| crystal | space group | system | theory | result |
|---|---|---|---|---|
| ordered In0.125Al0.875N | No. 8 | Pb_Al, an ordered alloy, on the 2a site with 4 N neighbours at a mean 1.91 Å | DD-RSH-CAM | dNN(Pb–N) at q = +1 2.11 Å; off-centre displacement of the Pb atom at charge +1 0.01 Å; dNN(Pb–N) at q = 0 2.21 Å; off-centre displacement of the Pb atom at charge 0 0.06 Å; dNN(Pb–N) at q = -1 2.26 Å; off-centre displacement of the Pb atom at charge -1 0.14 Å |
| BN | F-43m | Pb on B's site | DD-RSH-CAM | dNN(Pb–N) at q = +1 1.92 Å; off-centre displacement of the Pb atom at charge +1 0.01 Å; dNN(Pb–N) at q = 0 1.98 Å; off-centre displacement of the Pb atom at charge 0 0.00 Å |